DFT results

r²SCAN run on monoclinic Ga2O3, F_O center, on the 4i site with 3 Ga neighbours at a mean 1.91 Å finished: distance from the F atom to its nearest neighbour, Ga (charge +1) = 1.94 Å, displacement of the F atom from the lattice site (charge +1) = 0.11 Å